1. gaseous Hf(NMe2)(OMe), name: (dimethylamido)(methoxo)hafnium: ωB97X-D3(BJ) Hirshfeld charge on the Hf atom 0.35 e, Hirshfeld charge on the dimethylamido ligand -0.15 e, Hirshfeld charge on the methoxo ligand -0.20 e
2. Si-H/NH-terminated β-Si₃N₄(0001) (6.0 and 6.0 nm⁻², respectively), reaction Si-H* + SiMe3(NMe2) → Si-NMe2* + SiHMe3 (SiMe3(NMe2) = (dimethylamino)trimethylsilane), 1.50 nm² periodic slab model: ωB97M-V//r2SCAN+rVV10 with a CCSD(T) cluster correction (remark: r2SCAN+rVV10 missed its lab check on barriers) transition-state energy (relative to the separated reactants) 1.56 eV
3. platinum silicide PtSi (space group Pnma, No. 62), freestanding 0.44-nm-diameter nanowire oriented along the [001] direction, periodic Pt₃Si₃ cell of 6 atoms, current parallel to the wire, at 300 K: r2SCAN (remark: not checked against measurements; partly reconstructed from the ideal cut; gapped, so only thermal carriers conduct and the value is very unsure) ballistic conductance 0.0001 G₀, ballistic conductance per cross-sectional area 0.000 ×10¹⁵ S/m², ratio to the bulk's ballistic conductance per area 0.0001, ratio to the bulk's conductivity (at the same constant relaxation time) 0.000
4. amorphous HfO₂ with 6.7 OH per 100 Å² of surface, reaction Hf(NMe2)4 → HfC8H24N4(H)* (in which the surface's O-H bond parts, with what it took from the surface in brackets; Hf(NMe2)4 = tetrakis(dimethylamido)hafnium) at a full inhibitor layer of (dimethylamino)trimethylsilane (bound by SiMe3(NMe2) + H* → SiC3H9* + C2H7N; 2.5 per nm²), A = 1.19 nm², P = 10 Pa: transition-state theory on HSE06-D3(BJ)//r2SCAN+rVV10 (remark: not checked against measurements; one patch of a glass that a learned potential made; with estimated vibrations) Arrhenius activation energy of the reaction from the adsorbed state (250 °C) 0.43 eV, log10 of the rate constant of the reaction from the adsorbed state in s⁻¹ (250 °C) 6.7, log10 of the forward rate per site in s⁻¹, ignoring the reverse reaction (250 °C) -1.6
5. bimolecular gas-phase exchange Nb(CH₃O)₅ + SiH₂Cl₂ → Nb(CH₃O)₄Cl + SiH₂ClOCH₃: ωB97M-V//ωB97X-D3(BJ) (remark: not checked against measurements; a lower saddle may exist) transition-state enthalpy at 298 K (relative to the separated reactants, singlet path, step 1 of 2) -19.3 kJ/mol
6. polar o-Hf₀.₅Zr₀.₅O₂ with 18.8% of the cations replaced by Ce, zero stress, single Hf₁₃Zr₁₃Ce₆O₆₄ SQS, single domain, axis 1 ∥ long axis, axis 3 ∥ P (fluorite reference): PBEsol (remark: not checked against measurements) elastic constant C11 337 GPa, elastic constant C22 378 GPa, elastic constant C33 372 GPa, elastic constant C23 140 GPa, elastic constant C13 122 GPa, elastic constant C12 146 GPa
7. SiCl₂OC(CH₃)(CHC(CH₃)(O))_ad → acac_ad + SiCl₂_ad on NiSi₂(111) (Si termination), acac: acetylacetonate: harmonic transition-state theory on rev-vdW-DF2 (remark: this method missed its lab check on barriers) log10 of the forward rate constant in s⁻¹ (200 °C) -1.9, log10 of the forward rate constant in s⁻¹ (300 °C) 1.0, log10 of the forward rate constant in s⁻¹ (400 °C) 3.0, log10 of the backward rate constant in s⁻¹ (300 °C, per site at unit coverages) 6.6
8. Sr:HfO₂ in the antipolar Pbca phase, 3.12 cation% Sr, with compensating V_O on 1.56% of O sites, zero external stress, random alloy modelled by one Hf₃₁SrO₆₃ SQS: r2SCAN+rVV10 (remark: not checked against measurements) calculated band gap (counting any defect levels) 4.76 eV
9. aqueous-phase reaction of F⁻ with SiH₂(OH)-Si(OH)₃ (Si cluster model) that breaks the Si-Si bond, extra explicit waters: 3, etchant: 1 M, mechanism: associative: r2SCAN-D4/SMD//B3LYP-D4 (remark: this method missed its lab check) Gibbs energy of the reactant complex relative to the separated reactants (25 °C) -6.4 kJ/mol, Gibbs energy of the first intermediate relative to the separated reactants (adduct, 25 °C) 12.9 kJ/mol, Gibbs energy of the second transition state relative to the separated reactants (Si-Si breaks, 25 °C) 75.3 kJ/mol, Gibbs energy of the second intermediate relative to the separated reactants (with the bond broken and a new group on the center, 25 °C) 66.5 kJ/mol, Gibbs energy of the third transition state relative to the separated reactants (2 H transfers, 25 °C) 54.5 kJ/mol, Gibbs energy of the product complex relative to the separated reactants (25 °C) -115.3 kJ/mol
10. benzene adsorbed on a free monolayer of MoS2, coverage 0.72 per nm², intact: HSE06-D3//r2SCAN+rVV10 (remark: not checked against measurements) adsorption energy (negative if bound) -0.70 eV
11. reaction Al(Me-amd)(CH3)* → Al(Me-amd)* + CH3* on Ni(111), Me-amd: N,N'-dimethylacetamidinate: RPBE//rev-vdW-DF2 (remark: the top lies below the separated reactants or products) activation barrier from the adsorbed reactant -0.31 eV
12. otherwise H-terminated Si(110), reaction GeCl4(g) → GeCl3* + Cl* (dissociative adsorption) at two bonded surface atoms (bare Si and bare Si), 1.25 nm² simulation cell: HSE06-D3(BJ)//r2SCAN+rVV10 with a ωB97M-V cluster correction (remark: not checked against measurements) adsorption energy before reaction (negative if bound) -0.51 eV, reaction energy (from the separated reactants to the product) -3.11 eV